{"formula": "BaAlGeH", "sg": "P3m1", "case": "-0.75% uniaxial strain along [0001]", "xc": "LDA", "calculated band-gap energy [eV]": 0.62}
{"formula": "Mg2PI", "sg": "R3m", "xc": "PBE+D3(BJ)", "arithmetic mean of the Voigt and Reuss shear moduli [GPa]": 10.48, "Hill Young's modulus EH [GPa]": 28.04, "elastic stiffness coefficient c11 [GPa]": 65.35, "elastic stiffness coefficient c12 [GPa]": 35.59, "elastic stiffness coefficient c13 [GPa]": 10.63}
{"formula": "MnZrO3", "sg": "R-3", "xc": "rigid-ion Morse (force field)", "average volume per atom [Å3/atom]": 12.7}
{"formula": "Mo2SSe3", "sg": "P-6m2", "xc": "LDA", "remark": "doubtful: it includes the strain energy of another functional's geometry", "energy relative to the ordered P3m1 structure [meV atom⁻¹]": 3.332}